First-principles data

When Al5C3N in P63/mmc is calculated with strained cells' levels (r2SCAN, without spin-orbit coupling), the electrons' deformation potential is 3.7 eV.
When orthorhombic In4TeSe2 in Pnnm, No. 58 (temperature: 600, bands: hse06, carriers: electrons, doping: 19) is calculated with strained cells' levels (r2SCAN, without spin-orbit coupling), the electrons' deformation potential is 2.4 eV.
We ran strained cells' levels (r2SCAN, without spin-orbit coupling) on cubic KBaYMoO6 in F-43m, No. 216 (temperature: 900, bands: hse06, carriers: electrons, doping: 19) and found that its electrons' deformation potential is 0.5 eV.
When Se5S in C2/c (temperature: 600, bands: hse06, carriers: electrons, doping: 19) is calculated with strained cells' levels (r2SCAN, without spin-orbit coupling), the electrons' deformation potential is 1.3 eV.